Calculated properties

According to SevenNet-0 (machine-learned potential), monoclinic AlGaMgO4 in #8 has an energy of mixing ΔE_mix (reference states: MgAl2O4 and MgGa2O4, both in space group R3m) of -16.92 meV per atom. At the r²SCAN level, a (100)-oriented film of AlCu5Zn2 (about 7 Å thick ({110} on the underlying tetragonal axes), with In for the outermost Al) shows a WF of 4.43 eV. According to HSE06, triclinic Ag2S3SnTeZn in #1 has a theoretical maximum gap around the Fermi energy of 0.936 eV and a theoretical electronic gap between occupied and empty levels of 0.936 eV. At the rMS-RPBEl level, monoclinic Mo6Nb2W3 in #12 shows a density of states within about 0.4 eV of the Fermi energy of 0.527 states/eV per atom. According to LDA, monoclinic F8Fe3H4O2 in #12 (remark: not the ground state) has a density of states within about 0.4 eV of the Fermi energy of 0.447 states/eV per atom, a spin polarisation near the Fermi level of -93.78 % and a largest atomic spin magnetic moment of 4.036 μB. According to r²SCAN, Si2CSn in P2/m has a volume per atom of 18.5 Å3/atom. At the HSE06 level, a (110) film of Ca4ZrPd5 (about 10 Å thick ({110} on the underlying cubic axes)) shows a theoretical band-gap energy of 0.00 eV. According to PBEsol, a Br substitutional on Se (BrSe) (3-fold site) in rhombohedral LaSe8Zr4 in #166 (1 in 16) has a density of states within about 0.4 eV of the Fermi energy of 0.450 states/eV per atom. At the r²SCAN level, a Pt substitutional on Ni (PtNi) (5-fold site) in orthorhombic CuNi3Sb4Sr2 in #21 (1 in 9) shows a density of states within about 0.4 eV of the Fermi energy of 0.475 states/eV per atom. According to r2SCAN+SOC, a N substitutional on S (NS) in tetragonal Br5Cs2SW in #107 (1 in 4) (remark: doubtful: the average over energy may be far from the value at the Fermi level itself, and can even change the other way) has a density of states within about 0.4 eV of the Fermi energy of 0.311 states/eV per atom. According to r²SCAN, tetragonal Co2EuSi2 in #139 has a net spin moment of 1.38 μB/atom. According to r²SCAN, the monoclinic AuInNiSn(010) surface in #12 (10.3 Å film) has a density of states within about 0.2 eV of the Fermi energy of 0.481 states/eV per atom. According to GAM, the rhombohedral F6KP(11-20) surface in #148 (7.3 Å film) has a CBM depth below vacuum of 1.66 eV. According to PBEsol, a (001)-oriented film of Cu5Pt6Sb (about 12 Å thick (on the ordered crystal's own axes), with Ag for the outermost Cu) has a mean nearest-neighbour distance of 2.617 Å, a thickness d from the bottommost to the topmost atom of 11.15 Å and a shortest interatomic distance between a substituted site and the remainder of the film of 2.699 Å. According to r²SCAN, the (101) surface of CrAl in P4/nmm (10.6 Å film) has a specific surface energy of 2.64 J m-2. According to r2SCAN+rVV10, a two-dimensional crystal of HfSSe9Sn4 (remark: doubtful) has a CBM depth below vacuum of 5.55 eV. According to vdW-DF2, monoclinic HfS2Se2V in #6 (remark: doubtful: it includes the strain energy of another functional's geometry) has an E_f of -1.10 eV atom⁻¹. At the PET-OMAD-S (machine-learned potential) level, the (11-20) surface of TiMoAlC in P63mc (4.5 Å film) shows a specific surface energy of 2.73 J m-2. At the r2SCAN+D3(BJ) level, a La substitutional on Hf (LaHf) (site 2 of 2) in trigonal Hf2S8SnTa in #156 (1 in 8) shows a density of states within about 0.4 eV of the Fermi energy of 0.264 states/eV per atom. According to BEEF-vdW, tetragonal Se4Sr5Te in #87 (remark: doubtful) has an electron effective mass of 0.40 mₑ. At the MGGAC level, a Sn substitutional on Sb (SnSb) (site 2 of 2) in monoclinic Al3GaP2Sb2 in #8 (1 in 12) shows a theoretical electronic gap between occupied and empty levels of 0.000 eV. At the PBEsol+D3(BJ) level, rhombohedral SbSiTe3 in #148 shows an electron effective mass of 0.09 mₑ. At the PBEsol level, a Sn substitutional on In (SnIn) (site 1 of 5) in monoclinic Al2In5Sb7 in #8 (1 in 15) (remark: doubtful) shows a ΔE_sub of 0.56 eV. At the PBEsol level, hexagonal CrPt3 in #194 shows a speed of sound (longitudinal, polycrystalline) of 4.497 km/s, a shear sound speed (polycrystalline) of 2.106 km/s and a Debye temperature from elastic constants of 290.2 K.